Calculated properties

With PBEsol+D3(BJ), we obtain for ordered CdSe0.125S0.125Te0.75 [Pm] a mean electron effective mass of 0.06 m_e. With rVV10, we obtain for an isolated sheet of orthorhombic SnTeS$_{4}$ [Pmn2$_{1}$, No. 31] (number of layers: 3) a mean electron effective mass of 0.22 m_e. With PBEsol, we obtain for orthorhombic HgZn$_{3}$Te$_{4}$ [Pmm2, No. 25] a mean electron effective mass of 0.05 m_e. Calculations on trigonal PtSnMoS$_{6}$ [P312, No. 149] with HLE17 (remark: doubtful: the gap is so narrow that the bands may be inverted) yield a mean electron effective mass of 0.88 m_e. Calculations on orthorhombic Sr$_{3}$SnGe$_{2}$F$_{18}$ [Immm, No. 71] with mBEEF yield a mean electron effective mass of 0.73 m_e. With r2SCAN, we obtain for monoclinic Cd$_{4}$SeTe$_{2}$S [Pm, No. 6] a mean electron effective mass of 0.10 m_e. Calculations on cubic Mg$_{6}$SiCTe$_{2}$ [Fm$\bar{3}$m, No. 225] with revTPSS yield a mean electron effective mass of 0.31 m_e. Calculations on tetragonal BeIn$_{2}$GeN$_{4}$ [I$\bar{4}$2m, No. 121] with EV93 yield a mean electron effective mass of 0.16 m_e.